{"compound": "orthorhombic MgSiN2", "space_group": "Pna21", "system": "(110) surface", "method": "r2SCAN", "surface energy γ [J/m²]": 2.15}
{"compound": "TlPbZrNbO6", "space_group": "R3m", "system": "(11-23) surface", "method": "r2SCAN", "surface energy γ [J/m²]": 0.82}
{"compound": "Zn2HfTiN4", "space_group": "Cc", "system": "(91-1) surface", "method": "PBEsol", "surface energy γ [J/m²]": 1.35}
{"compound": "pyrite-type MnSe₂", "system": "(210) slab", "method": "r2SCAN", "surface energy γ [J/m²]": 0.45}
{"compound": "tetragonal Sc₂ZrNb₂Sn₂H₈", "space_group": "P4/mmm, No. 123", "system": "(001) slab", "method": "r2SCAN", "surface energy γ [J/m²]": 0.89}
{"compound": "trigonal ZrW₂N₄", "space_group": "P3̄1m, No. 162", "system": "(0001) slab", "method": "r2SCAN", "surface energy γ [J/m²]": 2.09}
{"compound": "tetragonal Cs₂Rb₄Mn₂O₅", "space_group": "P4₂/mnm, No. 136", "system": "(211) slab", "method": "r²SCAN+U", "surface energy γ [J/m²]": 0.34}
{"compound": "monoclinic RbSbS₂", "space_group": "C2/c, No. 15", "system": "(111̄) slab", "method": "r²SCAN+rVV10", "surface energy γ [J/m²]": 0.29}
{"compound": "hexagonal Sc₂AsTe", "space_group": "P6₃/mmc, No. 194", "system": "(202̄1) slab", "method": "r²SCAN+rVV10", "surface energy γ [J/m²]": 1.11}
{"compound": "rhombohedral LaAgTi₂O₆", "space_group": "R3, No. 146", "system": "(022̄1) slab", "method": "r2SCAN", "surface energy γ [J/m²]": 0.97}
{"compound": "CuGaGeSiAs2P2", "space_group": "P1", "system": "(20-3) surface", "method": "r2SCAN", "remark": "may be polar", "surface energy γ [J/m²]": 0.88}
{"compound": "LiLuSiO4", "space_group": "Pnma", "system": "(100) surface", "method": "r2SCAN", "surface energy γ [J/m²]": 1.28}